Calculated properties

| Crystal | Space group | Case | Theory | Remark | Result |
|---|---|---|---|---|---|
| ScAl7N8 | Cm | interstitial Au, an ordered alloy | DD-RSH-CAM | a lower state may be missing; spin-orbit coupling matters here, and is left out; less sure for a partly filled d or f shell; a charge may not be stable; this method missed its lab check | triple acceptor level (-2/-3) above Ev 5.90 eV; triple acceptor level (-2/-3) below Ec 0.10 eV |
| reaction Ir(cyclo[CCHCHCHCH])* → Ir* + cyclo[CCHCHCHCH]* on Si-terminated IrSi(011) (axes b < a < c) precovered with 15.3 Si per nm² | - | surface cell area 1.57 nm² | RPBE//rev-vdW-DF2 | an adsorbed state may be short-lived; the saddle has no imaginary mode on a rigid slab; the layer is metastable | activation barrier relative to the adsorbed reactant 1.18 eV |
| rhombohedral perovskite AlLaO3 | - | substitutional Ca impurity at the Al site | DD-RSH-CAM | the carriers may be the host's own; a charge may not be stable; a further charge may be stable; this method missed its lab check | highest stable charge q 1 e |
| bare rutile SnO2(110) | - | ordered monolayer of the thiol C6HF5S (R-SH → RS* + H*, R = pentafluorophenyl, H* on a surface anion), 2.33 molecules per nm², 1 per cell | optB88-vdW on rev-vdW-DF2 geometries | not checked against measurements; sensitive to the slab's thickness | grafting energy per molecule from the vapour onto the ungrafted surface (favourable when negative) -2.42 eV |
| thermal ALD of RuSi on Ru/Si-terminated CsCl-type RuSi(110) from Ru(Me-amd)2(CO)2, then SiH4, then H2 | - | doses: 10 Pa for 2 s then 100 Pa for 10 s then 100 Pa for 10 s, with 5 s purges, Me-amd: N,N'-dimethylacetamidinate | a mean-field microkinetic model on r2SCAN+rVV10//rev-vdW-DF2 (worse than guessing on published processes) | this model missed its lab check; growth from the precursor alone may be false; the model has no sink for the precursor's carbon, so any that stays limits growth; saturation is unsure, as dense layers rebuild the surface; no growth of RuSi, with solid Si3N4 favoured; that may be false, as this functional puts deposition too far uphill | net growth per cycle (GPC) of Ru at 100 °C 0.012 atoms/nm²; net growth per cycle (GPC) of Si at 100 °C 0.018 atoms/nm²; net growth per cycle (GPC) of Si at 200 °C 0.030 atoms/nm² |
| gaseous CClBr3 | - | name: tribromochloromethane | binary-encounter-Bethe (BEB) theory on G0W0 levels//ωB97X-D3(BJ) | not checked against measurements | electron kinetic energy at the ionisation cross-section peak (E_peak) 64 eV |
| Cd-doped Ge (Fd-3m, 3.4×10²⁰ cm⁻³, 0.781 at.% substitutional Cd) | - | periodic dopants in charge state q = 0, undoped lattice parameters from r2SCAN, w/o SOC, CB edge taken as Ec(L) | r2SCAN | not checked against measurements; one dopant per cell can't show mixed charge states | number of free holes per dopant atom 2 |
| MgF2(110) slab | - | ligand transfer F* + AlCl(CH3)2 → CH3* + AlFCl(CH3), which hands CH3 to a top Mg atom (originally bonded to 5 F), 1.58 nm² surface cell | HSE06-D3(BJ)//r2SCAN+rVV10 | r2SCAN+rVV10 missed its lab check on barriers; a higher saddle may lie on the way; a lower path may exist; the barrier may be largely the molecule's release from another site; the saddle may be that of another motion | intrinsic activation energy (relative to the adsorbed reactant) 1.66 eV; transition-state energy relative to the separated reactants -0.34 eV; ETS − E_products(ads) 0.34 eV |
| reaction AlH(Me-amd)* → Al(Me-amd)* + H* on Al/Cu-terminated η2-CuAl(001) (axes b < c < a) | - | Me-amd: N,N'-dimethylacetamidinate | harmonic transition-state theory on rev-vdW-DF2 | this method missed its lab check on barriers; the barrier may be too low, as DFT didn't follow the whole path | base-10 logarithm of the forward reaction rate constant in s⁻¹ at 200 °C 0.6; base-10 logarithm of the forward reaction rate constant in s⁻¹ at 300 °C 3.2; base-10 logarithm of the forward reaction rate constant in s⁻¹ at 400 °C 5.0; common logarithm of the rate constant of the back reaction in s⁻¹ per site, at 300 °C and unit coverages 8.9 |
| amorphous InGaO_x (In/Ga = 1/2) | - | O atom (bonded to 1 In and 2 Ga at 1.83 to 2.10 Å), sample 8, generated by quenching, no defect introduced | r2SCAN with semicore states | such values missed their lab check; a learned potential made the glass | oxygen-17 quadrupolar coupling C_Q 5.38 MHz |
| bare monoclinic ZrO2(-111) substrate | - | ordered monolayer of the sulfonic acid C6H6O3S (R-SO3H → RSO3* + H*, R = phenyl, H* on a surface anion) | optB88-vdW on rev-vdW-DF2 geometries | this kind of calculation missed its lab check | most favorable packing density by energy per molecule (2.25 or 4.51) 2.25 molecules/nm² |
| hydroxyl-covered anatase TiO2(001) with a terminal OH density of 4.7 × 10¹⁴ cm⁻² | - | surface Ti atom (bonded to 5 O, and to O of the adsorbate; 1.5 Å below the adsorbate-free surface's top heavy atom) beside the adsorbed product of the step O-Ti(OEt)3* + H2O → O-Ti(OH)(OEt)2* + EtOH (earlier: Ti(OEt)4 monomer binds at O-H and loses OEt as EtOH), surface concentration Γ = 0.78 nm⁻² | HSE06 ΔSCF on r2SCAN+rVV10 geometries | its lab check passed, but had no case like this; the real surface's full reconstruction is left out; its calibration, in a metal, may not carry over; the product may have lower forms; less sure for a transition metal in a compound | Ti 2p3/2 core ionization energy (relative to the vacuum level of the surface with no adsorbate, calibrated using one experimental peak) 463.68 eV |